First-principles data

Within r²SCAN, a Zn atom (bonded to 4 O; 3.54 Å from the defect) at an O vacancy (charge 0; the missing O was bonded to 2 Ga and 1 Zn; nearest metals Ga at 1.6 Å, Zn at 1.8 Å, Ga at 2.3 Å, Ga at 2.5 Å and Zn at 3.4 Å) in amorphous Ga-Zn oxide (Ga:Zn = 2:1) (remark: not checked against measurements; a learned potential made the glass; with the core hole its sign may differ) is found to have a Zn 1s BE shift (initial state only) vs. mean Zn BE of the defect-free film of 0.00 eV and an initial-state zinc 1s core-electron binding energy minus that of the same atom without the defect of 0.04 eV.
A Zn atom (bonded to 4 O; 2.62 Å from the defect) at interstitial H (charge +1; as a hydroxyl; nearest metals Zn at 2.4 Å, Zn at 2.4 Å, Zn at 2.6 Å, Zn at 2.6 Å and In at 2.7 Å) in amorphous InZnO_x (In/Zn = 1/5) was studied in r²SCAN (remark: not checked against measurements; a learned potential made the glass; without the cell's charged background, about 0.2 eV higher per unit of positive charge; with the core hole its sign may differ), where its Zn 1s BE shift (initial state only) vs. mean Zn BE of the defect-free film equals -0.13 eV and its initial-state zinc 1s core-electron binding energy minus that of the same atom without the defect equals 0.10 eV.
A Zn atom (bonded to 4 O; 3.00 Å from the defect) at an O vacancy (charge +2; the missing O was bonded to 4 Zn; nearest metals Zn at 2.1 Å, Zn at 2.4 Å, Zn at 2.5 Å, Zn at 2.5 Å and Zn at 3.0 Å) in amorphous Ga-Zn oxide (Ga:Zn = 1:5) was studied in r²SCAN (remark: not checked against measurements; a learned potential made the glass; without the cell's charged background, about 0.2 eV higher per unit of positive charge; with the core hole its sign may differ), where its Zn 1s BE shift (initial state only) vs. mean Zn BE of the defect-free film equals 0.69 eV and its initial-state zinc 1s core-electron binding energy minus that of the same atom without the defect equals 0.08 eV.
Within r²SCAN, a Zn atom (bonded to 5 O; to 4 O without the defect; 2.49 Å from the defect) at interstitial H (charge -1; as a hydroxyl; nearest metals Zn at 2.5 Å, Zn at 2.5 Å, In at 2.7 Å, Ga at 2.7 Å and Zn at 3.2 Å) in amorphous In-Ga-Zn oxide (In:Ga:Zn = 2:1:3) (remark: not checked against measurements; a learned potential made the glass; it may ionize in a larger cell; metals trap two of the electrons, and in HSE06 such forms are almost never as stable as charge +1; without the cell's charged background, about 0.2 eV higher per unit of positive charge; with the core hole its sign may differ) is found to have a Zn 1s BE shift (initial state only) vs. mean Zn BE of the defect-free film of -0.36 eV and an initial-state zinc 1s core-electron binding energy minus that of the same atom without the defect of -0.07 eV.
A Zn atom (bonded to 4 O; to 5 O without the defect; 3.70 Å from the defect) at an O vacancy (charge 0; the missing O was bonded to 1 Ga and 3 Zn; nearest metals Zn at 1.4 Å, Zn at 1.8 Å, Zn at 1.8 Å, Ga at 3.2 Å and Zn at 3.2 Å) in amorphous Ga-Zn oxide (Ga:Zn = 1:2) was studied in r²SCAN (remark: not checked against measurements; a learned potential made the glass; includes a lasting rearrangement of the glass; with the core hole its sign may differ), where its Zn 1s BE shift (initial state only) vs. mean Zn BE of the defect-free film equals 0.26 eV and its initial-state zinc 1s core-electron binding energy minus that of the same atom without the defect equals 0.18 eV.
Within r²SCAN, a Zn atom (bonded to 4 O; 3.93 Å from the defect) at interstitial H (charge +1; as a hydroxyl; nearest metals Zn at 2.4 Å, Zn at 2.4 Å, Zn at 2.5 Å, Zn at 2.6 Å and In at 2.6 Å) in amorphous InZnO_x (In/Zn = 1/2) (remark: not checked against measurements; a learned potential made the glass; without the cell's charged background, about 0.2 eV higher per unit of positive charge; with the core hole its sign may differ) is found to have a Zn 1s BE shift (initial state only) vs. mean Zn BE of the defect-free film of -0.09 eV and an initial-state zinc 1s core-electron binding energy minus that of the same atom without the defect of 0.04 eV.
A Zn atom (bonded to 4 O; 3.91 Å from the defect) at an O vacancy holding one H (charge +1; as H on metal; the missing O was bonded to 2 Ga and 1 Zn; nearest metals Ga at 1.8 Å, Zn at 2.0 Å, Ga at 2.8 Å, Ga at 3.5 Å and Ga at 3.6 Å) in amorphous GaZnO_x (Ga/Zn = 1/1) was studied in r²SCAN (remark: not checked against measurements; a learned potential made the glass; without the cell's charged background, about 0.2 eV higher per unit of positive charge; with the core hole its sign may differ), where its Zn 1s BE shift (initial state only) vs. mean Zn BE of the defect-free film equals -0.32 eV and its initial-state zinc 1s core-electron binding energy minus that of the same atom without the defect equals -0.09 eV.
Within r²SCAN, a Zn atom (bonded to 4 O and 1 H; to 4 O without the defect; 1.94 Å from the defect) at an O vacancy with one H 3.1 Å away (charge -1; as H on metal; the missing O was bonded to 1 In, 2 Ga and 1 Zn; the metals nearest to the vacant site are Zn at 1.6 Å, In at 2.0 Å, Ga at 2.3 Å, In at 3.2 Å and Ga at 3.4 Å) in amorphous InGaZnO4 of low density (5.24 g/cm³) (remark: not checked against measurements; a learned potential made the glass; it may ionize in a larger cell; metals trap two of the electrons, and in HSE06 such forms are almost never as stable as charge +1; without the cell's charged background, about 0.2 eV higher per unit of positive charge; with the core hole its sign may differ) is found to have a Zn 1s BE shift (initial state only) vs. mean Zn BE of the defect-free film of -0.10 eV and an initial-state zinc 1s core-electron binding energy minus that of the same atom without the defect of -0.37 eV.